DFT results

Within ωB97M-V/SMD//B3LYP-D4 with 12 explicit outer waters, the aqueous half-reaction [MoO2F3(OH)]²⁻ + e⁻ ⇌ [MoO2F3(OH)]³⁻ (remark: the method's mean absolute error on like measurements is 0.19 V) is found to have an E°_red (vs. SHE) of -0.47 V.

An In atom (bonded to 6 O; 3.74 Å from the defect) at interstitial H (charge -1; as H on metal; nearest metals Zn at 1.6 Å, Zn at 1.7 Å, In at 2.7 Å, Zn at 2.7 Å and In at 2.8 Å) in amorphous InZnO_x (In/Zn = 1/3) was studied in HSE06 on r2SCAN geometries (remark: such values missed their lab check, which had only other elements; a learned potential made the glass; usually not the lowest form at this charge; the sign means little, as η is near 1), where its ¹¹⁵In NQCC (C_Q) equals 200 MHz.

gaseous Al(O2CH) (name: (formato)aluminium) was studied in binary-encounter-Bethe (BEB) theory on Hartree-Fock orbitals with an ωB97M-V threshold (remark: not checked against measurements), where its electron-impact TICS at 10 eV equals 0.396 Å², its electron-impact TICS at 12 eV equals 0.955 Å², its electron-impact TICS at 15 eV equals 1.73 Å², its electron-impact TICS at 20 eV equals 3.10 Å², its electron-impact TICS at 30 eV equals 5.20 Å² and its electron-impact TICS at 50 eV equals 6.90 Å².

Within PBEsol, random substitution of ruthenium by aluminum in Ru (elemental ruthenium) (#194) (concentration of 6.2 per 100 host sites) is found to have a r.m.s. atomic displacement √⟨u²⟩ relative to the lattice sites of 0.03 Å and a largest principal strain against the perfect crystal at equal volume (in any cell, uncertain by up to 2 points) of 0.3 %.